L12 Pd₃Ti [Pm3̄m], Zn_Pd defect, 1 of 24 replaced by r²SCAN -> substitution energy 1.0 eV
Mg₂TiZr₂ [I4/mmm] by EAM (force field) -> atomic volume 21 A^3/atom